Computed values

Q: What does transition-state theory on r²SCAN+rVV10 give for the reaction O-H* + Si(nPr)(OMe)3 → O-Si(nPr)(OMe)2* + MeOH (Si(nPr)(OMe)3 = trimethoxy(propyl)silane) on methylated a-SiO2 slab modeling SiOCH, bearing 2.8 Si-CH3 groups and 1.4 OH groups per nm² (1.45 nm² cell, gas at 10 Pa) (remark: this method missed its lab check on sticking probabilities; one patch of a glass that a learned potential made; the saddle covers only part of the step; the slab may have a lower form)?
A: The activation energy for reaction out of the adsorbed state from the Arrhenius equation at 250 °C is 1.17 eV, the log10 of the prefactor of the reaction from the adsorbed state in s⁻¹ at 250 °C is 10.7, the log10 of the first-order rate constant for reaction of the adsorbed species, in s⁻¹, at 250 °C is -0.5, the log10 of the back-reaction rate constant in s⁻¹ at 250 °C is -1.5 and the decadic logarithm of the reaction probability per incident molecule at 250 °C is -11.6.